Computed values

## titanium in P6₃/mmc, hexagonal, Clᵢ, HCl and H₂ partial pressures of 1 bar each, compound formation neglected
r2SCAN+rVV10 on rescaled r2SCAN geometries results
remark: not checked against measurements
log10 of the equilibrium concentration of dissolved Cl in atoms per host atom at 100 °C: -7.3
log10 of the equilibrium concentration of dissolved Cl in atoms per host atom at 400 °C: -6.4
log10 of the equilibrium concentration of dissolved Cl in atoms per host atom at 800 °C: -5.9

## Ta(110) with 4.9 Cl per nm² on its terrace, etch step *TaO + *Cl → TaOCl(g) (the Ta is an adatom, and takes Cl from the terrace), 1.23 nm² cell
rev-vdW-DF2//r2SCAN+rVV10 results
remark: not checked against measurements; a higher saddle may lie on the way; its electronic state is in doubt; other bonds change too
activation barrier: 0.32 eV

## the reactant complex of the gas-phase oxidative addition Rh(EtCp)(CO) + CH3CH2I → Rh(C2H5)(EtCp)I(CO), singlet
ωB97X-D3(BJ) results
C–I distance (bond broken in the reaction): 2.14 Å
bond order (Mayer) of the C–I bond broken on going from reactants to products: 0.98
Rh–C distance (bond formed in the reaction): 3.70 Å
Mayer bond order (MBO) of the Rh–C bond created during the reaction: 0.02
Rh–I distance (bond formed in the reaction): 2.57 Å
Mayer bond order (MBO) of the Rh–I bond created during the reaction: 0.64

## HF-induced splitting of GeF₃-OGe(OH)₃ (GeO₂ model cluster) at its Ge–O bond with H₃O⁺ as co-reactant under aqueous conditions, microsolvated by 3 additional H2O, c(preassociated etchant) = 1 mol/L, associative path
LC-ωPBE-D3(BJ)/SMD//B3LYP-D4 results
remark: this method missed its lab check
ΔG of the reactant complex vs. separated reactants (25 °C): 29.3 kJ/mol

## amorphous In-Ga oxide (In:Ga = 1:1), In atom (neighbours O at 2.04, 2.09, 2.13, 2.14 and 2.18 Å; nearest metal Ga at 2.94 Å; 4.82 Å from the defect) at an O vacancy holding one H (charge 0; as H on metal; the missing O was bonded to 2 In and 1 Ga; nearest metals Ga at 2.0 Å, In at 2.0 Å, In at 2.1 Å, In at 3.7 Å and Ga at 3.7 Å)
HSE06 on r2SCAN geometries results
remark: a learned potential made the glass; it may ionize in a larger cell; this form is never the stable one in HSE06
atomic s spin population ρ_s in the PAW sphere: 0.003 electrons
p spin population ρ_p inside the atom's PAW sphere: 0.001 electrons
on-site d spin population (PAW sphere): 0.000 electrons

## non-crystalline In-Ga oxide of metal composition In:Ga = 2:1, O atom (bonded to 3 In at 2.06 to 2.28 Å), no defects, quench #3
HSE06 on r2SCAN geometries results
remark: such values missed their lab check; a learned potential made the glass
oxygen-17 quadrupolar coupling C_Q: 6.68 MHz

## Ge(111):H (1 H per top Ge), etch step (*Ge)GeF3 + HF(g) + HF(g) → *GeH + GeF4(g) + HF(g) (HF breaking the last Ge-Ge back bond, with a second HF as the proton's relay; once the site has reacted with 2 HF), lateral cell size: 1.25 nm²
rev-vdW-DF2//r2SCAN+rVV10 results
remark: not checked against measurements; a better way to the gas may need less; may include the relief of strain in an etched pit; other bonds change too; the product probably lies well above its usual form
total desorption energy of the two gaseous products: 0.43 eV

## diffusion of the Ti self-interstitial along the (101) twin boundary in C54 TiSi2, axes ordered a < b < c
DFT (PBEsol) results
remark: not checked against measurements; a path might leave an antisite behind; may depend on the cell's width
migration barrier in the easiest direction minus the bulk's, plus the segregation energy: 0.15 eV

## monoclinic ZrO2 in P21/c, Hf on Zr's site next to N on O's site, charge +2, spin 1/2, on the O site with 3 Zr at a mean 2.09 Å, about C1 symmetry, nucleus: O with 1 N at 1.38 Å and 3 Zr at 2.29 to 2.31 Å, 1.38 Å from the atom with the most spin
DD-PBE0 on HSE06 geometries results
¹⁷O isotropic hyperfine coupling constant: -12.3 MHz
anisotropic part b of the ¹⁷O hyperfine interaction (A∥ = a_iso + 2b): -23.5 MHz
¹⁷O NQCC: -11.4 MHz
net unpaired spin inside the atomic Voronoi polyhedron: 0.129 electrons

## rock-salt MgO with 1 Sc on Mg sites and 1 N on O sites in a 16-formula-unit supercell, lowest-energy arrangement found, stress-free, space group I4mm, pseudocubic axes with a ≤ b ≤ c, single domain at 0 K, clamped strain
r2SCAN+rVV10 with PBEsol's Born charges and ε∞ results
remark: this method missed its lab check; r2SCAN+rVV10 misses the rise in permittivity seen in real (Be,Mg)O films
mean static relative permittivity: 10.7
ε_s along a: 10.6
static dielectric constant along b: 10.6
c-axis static dielectric constant: 10.9

## a-In–Ga–Zn–O with cation ratio In:Ga:Zn = 3:2:1, O atom (bonded to 2 In, 1 Ga and 1 Zn at 1.90 to 2.27 Å), no defects, quench #3
r2SCAN meta-GGA results
remark: such values missed their lab check; a learned potential made the glass; the sign means little, as η is near 1
oxygen-17 quadrupolar coupling C_Q: 3.64 MHz
η_Q: 1

## gallium nitride in P6₃mc, hexagonal, Ga PKA, wurtzite lattice, 4 N nearest neighbours, simulation cell of 192 atoms at 0 K, initial velocity at roughly 3° to [0001̄] and 69° to the direction towards a bonded neighbour, along a line passing 0.2 Å from the N atom 3.2 Å in front
r2SCAN molecular dynamics results
remark: not checked against measurements; from the kinematics of one head-on collision with a free atom
E_min of Xe ions to transfer E_d (any surviving defect): 54.2 eV
minimum incident electron energy to transfer the threshold displacement energy (any surviving defect): 851 keV